Q: What does LAK on r2SCAN geometries give for a Zn atom (bonded to 5 O; 3.28 Å from the defect) at an O vacancy holding two H (charge 0; as two H on metals; the missing O was bonded to 1 Ga and 3 Zn; nearest metals Ga at 1.6 Å, Zn at 2.1 Å, Zn at 2.2 Å, Zn at 2.7 Å and Zn at 3.4 Å) in amorphous In-Ga-Zn-O (In:Ga:Zn = 1:3:6) (remark: such values missed their lab check; a learned potential made the glass)?
A: The quadrupole coupling C_Q of ⁶⁷Zn is 34.5 MHz.

Q: What does LAK on r2SCAN geometries give for a Zn atom (bonded to 4 O; 3.97 Å from the defect) at interstitial H (charge -1; as H on metal; nearest metals Zn at 1.7 Å, Zn at 1.9 Å, In at 2.3 Å, Ga at 2.4 Å and Zn at 3.1 Å) in amorphous In-Ga-Zn oxide (In:Ga:Zn = 5:1:3) (remark: such values missed their lab check; a learned potential made the glass; usually not the lowest form at this charge)?
A: The quadrupole coupling C_Q of ⁶⁷Zn is 30.0 MHz.

Q: What does r2SCAN with semicore states give for a Zn atom (bonded to 5 O at 1.92 to 2.47 Å) in amorphous GaZnO_x (Ga/Zn = 1/1) (undefected host, quenched structure no. 7) (remark: such values missed their lab check; a learned potential made the glass)?
A: The quadrupole coupling C_Q of ⁶⁷Zn is -28.9 MHz.

Q: What does LAK on r2SCAN geometries give for a Zn atom (bonded to 5 O at 2.03 to 2.08 Å) (the higher in coupling of 2 such) in amorphous In-Ga-Zn-O (In:Ga:Zn = 5:1:6) (undefected host, quenched structure no. 5) (remark: such values missed their lab check; a learned potential made the glass)?
A: The quadrupole coupling C_Q of ⁶⁷Zn is 24.5 MHz.

Task: estimate the r2SCAN meta-GGA result for a Zn atom (bonded to 4 O; 3.76 Å from the defect) at interstitial H (charge -1; as H on metal; nearest metals Zn at 1.6 Å, In at 1.9 Å, Ga at 2.5 Å, Ga at 3.0 Å and Ga at 3.4 Å) in amorphous In-Ga-Zn-O (In:Ga:Zn = 1:1:2) (remark: such values missed their lab check; a learned potential made the glass; usually not the lowest form at this charge; includes a lasting rearrangement of the glass).
Answer: quadrupole coupling C_Q of ⁶⁷Zn -26.9 MHz and field-gradient asymmetry η 0.73

Q: What does r2SCAN meta-GGA give for a Zn atom (bonded to 3 O; to 4 O without the defect; 3.78 Å from the defect) at an O vacancy (charge 0; the missing O was bonded to 1 In and 3 Zn; nearest metals Zn at 1.7 Å, Zn at 1.7 Å, Zn at 1.7 Å, In at 2.5 Å and In at 3.4 Å) in amorphous InZnO_x (In/Zn = 1/5) (remark: such values missed their lab check; a learned potential made the glass)?
A: The quadrupole coupling C_Q of ⁶⁷Zn is 55.0 MHz and the field-gradient asymmetry η is 0.14.

Task: estimate the LAK on r2SCAN geometries result for a Zn atom (bonded to 4 O at 1.86 to 2.03 Å) in amorphous InZnO_x (In/Zn = 1/2) (undefected host, quenched structure no. 6) (remark: such values missed their lab check; a learned potential made the glass).
Answer: quadrupole coupling C_Q of ⁶⁷Zn 29.8 MHz

Q: What does LAK on r2SCAN geometries give for a Zn atom (neighbours O at 2.04, 2.04, 2.04 and 2.39 Å; H at 1.64 Å; nearest metal Ga at 2.92 Å; 1.64 Å from the defect) at an O vacancy holding one H (charge -1; as H on metal; the missing O was bonded to 1 In, 1 Ga and 1 Zn; nearest metals Ga at 1.6 Å, Zn at 1.7 Å, In at 2.5 Å, Zn at 3.2 Å and Ga at 3.2 Å) in amorphous In-Ga-Zn-O (In:Ga:Zn = 1:2:1) (remark: such values missed their lab check; a learned potential made the glass; metals trap two of the electrons, and in HSE06 such forms are almost never as stable as charge +1)?
A: The quadrupole coupling C_Q of ⁶⁷Zn is -15.7 MHz and the field-gradient asymmetry η is 0.40.

Q: What does LAK on r2SCAN geometries give for a Zn atom (bonded to 4 O; 3.88 Å from the defect) at an O vacancy holding one H (charge +1; as H on metal; the missing O was bonded to 3 In and 1 Zn; nearest metals In at 2.0 Å, In at 2.3 Å, Zn at 2.6 Å, In at 2.7 Å and In at 3.6 Å) in amorphous InZnO_x (In/Zn = 1/3) (remark: such values missed their lab check; a learned potential made the glass; the sign means little, as η is near 1)?
A: The quadrupole coupling C_Q of ⁶⁷Zn is 23.3 MHz.

Task: estimate the LAK on r2SCAN geometries result for a Zn atom (bonded to 4 O; 3.18 Å from the defect) at an O vacancy holding one H (charge -1; as H on metal; the missing O was bonded to 1 Ga and 3 Zn; nearest metals Ga at 1.8 Å, Zn at 2.1 Å, Zn at 2.2 Å, Zn at 2.8 Å and Zn at 3.2 Å) in amorphous GaZnO_x (Ga/Zn = 1/2) (remark: such values missed their lab check; a learned potential made the glass; metals trap two of the electrons, and in HSE06 such forms are almost never as stable as charge +1).
Answer: quadrupole coupling C_Q of ⁶⁷Zn -19.3 MHz

Task: estimate the r2SCAN meta-GGA result for a Zn atom (bonded to 4 O; 3.68 Å from the defect) at interstitial H (charge -1; as a hydroxyl; nearest metals Zn at 2.5 Å, Zn at 2.7 Å, In at 2.8 Å, In at 2.8 Å and In at 2.9 Å) in amorphous InZnO_x (In/Zn = 5/1) (remark: such values missed their lab check; a learned potential made the glass; it may ionize in a larger cell; metals trap two of the electrons, and in HSE06 such forms are almost never as stable as charge +1).
Answer: quadrupole coupling C_Q of ⁶⁷Zn 21.0 MHz and field-gradient asymmetry η 0.89

Task: estimate the HSE06 on r2SCAN geometries result for a Zn atom (bonded to 4 O; 2.47 Å from the defect) at interstitial H (charge -1; as a hydroxyl; nearest metals Zn at 2.2 Å, Zn at 2.4 Å, Zn at 2.5 Å, In at 3.0 Å and In at 3.1 Å) in amorphous In-Ga-Zn-O (In:Ga:Zn = 3:2:1) (remark: such values missed their lab check; a learned potential made the glass; the structure isn't a minimum in HSE06; it may ionize in a larger cell; metals trap two of the electrons, and in HSE06 such forms are almost never as stable as charge +1).
Answer: quadrupole coupling C_Q of ⁶⁷Zn 37.3 MHz

Q: What does r2SCAN meta-GGA give for a Zn atom (bonded to 4 O and 1 H; to 4 O without the defect; 1.78 Å from the defect) at interstitial H (charge -1; as H on metal; nearest metals Zn at 1.7 Å, Zn at 1.8 Å, Zn at 2.8 Å, Zn at 3.3 Å and Zn at 3.4 Å) in amorphous GaZnO_x (Ga/Zn = 1/5) (remark: such values missed their lab check; a learned potential made the glass; usually not the lowest form at this charge)?
A: The quadrupole coupling C_Q of ⁶⁷Zn is 15.0 MHz and the field-gradient asymmetry η is 0.24.

Q: What does r2SCAN meta-GGA give for a Zn atom (bonded to 5 O; 3.72 Å from the defect) at an O vacancy with one H 3.4 Å away (charge -1; as H on metal; the missing O was bonded to 3 In and 1 Ga; the metals nearest to the vacant site are Ga at 1.5 Å, Zn at 1.9 Å, Ga at 2.2 Å, Zn at 3.2 Å and Ga at 3.3 Å) in non-crystalline InGaZnO4 (remark: such values missed their lab check; a learned potential made the glass; metals trap two of the electrons, and in HSE06 such forms are almost never as stable as charge +1)?
A: The quadrupole coupling C_Q of ⁶⁷Zn is -4.3 MHz and the field-gradient asymmetry η is 0.89.

Task: estimate the HSE06 on r2SCAN geometries result for a Zn atom (bonded to 4 O; 2.89 Å from the defect) at interstitial H (charge +1; as a hydroxyl; nearest metals In at 2.6 Å, In at 2.6 Å, In at 2.7 Å, Zn at 2.8 Å and Zn at 2.9 Å) in amorphous InZnO_x (In/Zn = 2/1) (remark: such values missed their lab check; a learned potential made the glass).
Answer: quadrupole coupling C_Q of ⁶⁷Zn 29.2 MHz

Task: estimate the LAK on r2SCAN geometries result for a Zn atom (neighbours O at 1.90, 1.90 and 1.94 Å; H at 1.84 Å; nearest metal Ga at 2.92 Å; 1.84 Å from the defect) at an O vacancy holding two H (charge +2; as one H on metal and a hydroxyl; the missing O was bonded to 1 In and 2 Zn; nearest metals Zn at 1.9 Å, Zn at 2.0 Å, In at 2.1 Å, In at 3.3 Å and Ga at 3.4 Å) in amorphous In-Ga-Zn-O (In:Ga:Zn = 3:1:2) (remark: such values missed their lab check; a learned potential made the glass; the sign means little, as η is near 1).
Answer: quadrupole coupling C_Q of ⁶⁷Zn 23.2 MHz and field-gradient asymmetry η 0.95

Task: estimate the LAK on r2SCAN geometries result for a Zn atom (bonded to 4 O; 3.45 Å from the defect) at an O vacancy (charge 0; the missing O was bonded to 2 In and 1 Ga; nearest metals In at 1.3 Å, In at 1.8 Å, Ga at 2.9 Å, Zn at 3.3 Å and Zn at 3.5 Å) in amorphous In-Ga-Zn oxide (In:Ga:Zn = 1:3:2) (remark: such values missed their lab check; a learned potential made the glass).
Answer: quadrupole coupling C_Q of ⁶⁷Zn 23.6 MHz

Task: estimate the HSE06 on r2SCAN geometries result for a Zn atom (bonded to 4 O; 2.95 Å from the defect) at interstitial H (charge -1; as H on metal; nearest metals Zn at 1.6 Å, Zn at 1.8 Å, Zn at 2.7 Å, Zn at 3.0 Å and Ga at 3.1 Å) in amorphous In-Ga-Zn-O (In:Ga:Zn = 1:1:4) (remark: such values missed their lab check; a learned potential made the glass; usually not the lowest form at this charge).
Answer: quadrupole coupling C_Q of ⁶⁷Zn -14.6 MHz

Task: estimate the r2SCAN with semicore states result for a Zn atom (bonded to 4 O at 1.93 to 2.02 Å) in amorphous Ga-Zn oxide (Ga:Zn = 2:1) (defect-free, quenched sample 6) (remark: such values missed their lab check; a learned potential made the glass).
Answer: quadrupole coupling C_Q of ⁶⁷Zn 12.5 MHz

Task: estimate the HSE06 on r2SCAN geometries result for a Zn atom (bonded to 4 O; to 3 O without the defect; 2.90 Å from the defect) at interstitial H (charge -1; as H on metal; nearest metals In at 1.7 Å, Zn at 2.7 Å, Zn at 2.9 Å, Ga at 3.3 Å and Ga at 3.8 Å) in amorphous In-Ga-Zn-O (In:Ga:Zn = 2:3:1) (remark: such values missed their lab check; a learned potential made the glass; usually not the lowest form at this charge; includes a lasting rearrangement of the glass).
Answer: quadrupole coupling C_Q of ⁶⁷Zn 32.2 MHz

Task: estimate the r2SCAN meta-GGA result for a Zn atom (bonded to 4 O and 1 H; to 4 O without the defect; 1.97 Å from the defect) at an O vacancy with one H 2.2 Å away (charge -1; as H on metal; the missing O was bonded to 1 Ga and 2 Zn; the metals nearest to the vacant site are In at 1.6 Å, In at 1.8 Å, Ga at 2.5 Å, Zn at 2.6 Å and Zn at 3.2 Å) in amorphous In-Ga-Zn-O (In:Ga:Zn = 2:1:3) (remark: such values missed their lab check; a learned potential made the glass; the structure isn't a minimum in HSE06; metals trap two of the electrons, and in HSE06 such forms are almost never as stable as charge +1; includes a lasting rearrangement of the glass).
Answer: quadrupole coupling C_Q of ⁶⁷Zn 14.1 MHz and field-gradient asymmetry η 0.12

Q: What does LAK on r2SCAN geometries give for a Zn atom (bonded to 6 O; 3.56 Å from the defect) at an O vacancy (charge +2; the missing O was bonded to 2 In and 2 Zn; nearest metals Zn at 2.2 Å, In at 2.5 Å, Zn at 2.6 Å, In at 2.7 Å and Zn at 3.6 Å) in amorphous In-Ga-Zn-O (In:Ga:Zn = 3:1:1) (remark: such values missed their lab check; a learned potential made the glass)?
A: The quadrupole coupling C_Q of ⁶⁷Zn is 15.3 MHz.